First-principles data

formula; space group; system; functional; non-dissociative H2 adsorption energy with the r2SCAN functional [eV]
(112)-oriented SrMg6Sn2 surface; P4/mmm, #123; -; r2SCAN; -0.11
(105)-oriented LaGeSi surface; I4_1md, #109; -; r2SCAN; -0.15
(131)-oriented Sc5O6 surface; C2/m, #12; -; r2SCAN; -0.10
(010)-oriented ErCoGe2 surface; Cmcm, #63; -; r2SCAN; -0.16
(10-11)-oriented Hf4N3 surface; R3m, #160; -; r2SCAN; -0.30
Al6C3N2; R-3m; (10-11) surface; r2SCAN; -0.08
(100)-oriented YCrO3 surface; Pnma, #62; -; r2SCAN; -0.17
InRuO4; P21/c; (11-1) surface; r2SCAN; -0.14
(10-11)-oriented SrZn2As2 surface; P-3m1, #164; -; r2SCAN; -0.08
(010)-oriented ScMg2Ni surface; Cmcm, #63; -; r2SCAN; -0.10
(110)-oriented CaCu2O3 surface; Pmmn, #59; -; r2SCAN; -0.13
(24-1)-oriented Sc4N surface; C2/c, #15; -; r2SCAN; -0.19
(111)-oriented Zr4Co7Ge6 surface; Im-3m, #229; -; r2SCAN; -0.56
(10-10)-oriented Nd3CuSnS7 surface; P6_3, #173; -; r2SCAN; -0.19
(0001)-oriented Ca2Mg2Zn15 surface; R-3m, #166; -; r2SCAN; -0.08
(11-21)-oriented ZrOsGe surface; P-62m, #189; -; r2SCAN; -0.25
(311)-oriented BiNi2O4 surface; Fd-3m, #227; -; r2SCAN; -0.15
(110)-oriented stannite Cu2ZnGeS4 surface; -; -; r2SCAN; -0.09
(001)-oriented Sc2NiSi3 surface; P2_1/m, #11; -; r2SCAN; -0.17
(11-20)-oriented HgCdS2 surface; P3m1, #156; -; r2SCAN; -0.06
ZrAl8C7; R-3m; (10-14) surface; r2SCAN; -0.10
(012)-oriented monoclinic SrNb2O6 surface; -; -; r2SCAN; -0.12
(11-1)-oriented Ca2Ir2Si surface; C2/c, #15; -; r2SCAN; -0.07
Ni5Pt2; C2/m; (31-1) surface; r2SCAN; -0.28